formula & space group & case & theory & remark & result \\
\hline
clean ZrN(100) surface & - & ordered monolayer of the phosphonic acid C18H39O3P (R-PO(OH)2 → RPO3H* + ½ H2, R = octadecyl), molecular coverage 3.82 nm⁻², 2 per periodic cell & optB88-vdW on rev-vdW-DF2 geometries & not checked against measurements & monolayer formation energy per molecule from the uncoated substrate and the vapor (negative values favorable) -6.19 eV \\
m-ZrO2 & - & aluminum substituting for zirconium next to nitrogen substituting for oxygen, charge +1, spin 1/2, on the O site with 3 Zr at a mean 2.09 Å, about C1 symmetry, nucleus: Zr with 7 O at 2.01 to 2.37 Å, 2.97 Å from the atom with the most spin & HSE06 hybrid DFT & this charge is never the stable one; the isotropic part is numerically unsure by about 3 MHz; the isotropic part lacks core polarization & ⁹¹Zr isotropic hyperfine coupling constant -4.53 MHz \\
N(CH3)2 adsorbed on Al/Ru-terminated RuAl(110) & - & supercell area of 1.01 nm² & rev-vdW-DF2 & - & work function at an adsorbate density of 1.0 nm⁻² 4.33 eV; mean net charge per adsorbate from Bader analysis, coverage 1.0 per nm² -0.63 e; work function at an adsorbate density of 2.0 nm⁻² 3.95 eV; mean net charge per adsorbate from Bader analysis, coverage 2.0 per nm² -0.65 e; work function at an adsorbate density of 3.0 nm⁻² 3.61 eV; mean net charge per adsorbate from Bader analysis, coverage 3.0 per nm² -0.67 e \\
HfC & Fm-3m, No. 225 & interstitial fluorine (F_i) diffusion, F on the C sublattice in equilibrium, displaced C ejected, ambient 1 bar HF plus 1 bar H2, dilute-limit, compound formation neglected & PBEsol + harmonic transition-state theory on rescaled r2SCAN geometries and vibrations & not checked against measurements; reaching this path from the most stable site may cost more & log10 P (permeability in atoms/m/s, T = 100 °C) -62.8; log10 P (permeability in atoms/m/s, T = 400 °C) -26.9; log10 P (permeability in atoms/m/s, T = 800 °C) -10.1 \\